Simulation summary

HfZr₂N₃(10-10) surface (space group P-3m1, No. 164), 11.1 Å thick film; GGA-PBEsol; specific surface energy 2.79 J m-2
In₂PSb (space group P3m1, No. 156), tellurium substituting for antimony (Te_{Sb}), biaxial ε_∥ = +0.5% on (0001), doping level 1/9; LDA; electronic density of states near the Fermi level (within about 0.4 eV) 0.112 states/eV per atom
CSi₉ (space group I-4m2, No. 119), neutral silicon-site vacancy (V_{Si}) (site 5 of 5), 50 atoms per supercell; GFN1-xTB (tight binding); electronic density of states near the Fermi level (within about 0.4 eV) 0.110 states/eV per atom
4H-Ag(0001) surface (space group P6₃/mmc, No. 194), 12.1 Å thick film; PET-OMat-S (machine-learned potential); specific surface energy 0.69 J m-2 [experiment: Ag (Fm-3m): mean surface energy 1.1 J/m² (at the melting point)]
α-GeSe (space group Pnma), sheet, 1 layer; rev-vdW-DF2; energy of cleavage 0.48 J m-2
GaBP₂ (space group R3m, No. 160), lead substituting for gallium (Pb_{Ga}), substituted fraction x = 1/7; PBEsol+D3(BJ); calculated occupied-unoccupied gap 0.000 eV
In₂GaSb₃ (space group P3m1, No. 156), neutral indium-on-gallium antisite (In_{Ga}), 24 atoms per supercell; GGA-PBEsol; average outward breathing displacement of the defect's nearest neighbours 0.113 Å; largest atomic shift in the host crystal 0.138 Å
CuAu-ordered Ga₂AsSb, silicon substituting for gallium (Si_{Ga}), substituted fraction x = 1/16; GGA-PBE; calculated occupied-unoccupied gap 0.000 eV
PbGeSi₁₄ (space group P-42m, No. 111); rSCAN; calculated largest E_g near the Fermi energy 0.248 eV; calculated occupied-unoccupied gap 0.248 eV
Cd₅HgS₅Se (space group P31m, No. 157), neutral cadmium-site vacancy (V_{Cd}) (next to 4 S), 36 atoms per supercell; GGA-PBEsol (remark: doubtful); net spin magnetic moment per cell 0.495 Bohr magnetons; maximum atom-resolved spin moment 0.048 Bohr magnetons
GaAlN₂ (space group P3m1, No. 156), indium substituting for gallium (In_{Ga}) (site 1 of 2), substituted fraction x = 1/8; HSE06@PBE; calculated largest E_g near the Fermi energy 3.687 eV; calculated occupied-unoccupied gap 3.687 eV
Ge₃Si (space group P3m1, No. 156), arsenic substituting for silicon (As_{Si}) (site 1 of 2), substituted fraction x = 1/8; r²SCAN; calculated occupied-unoccupied gap 0.000 eV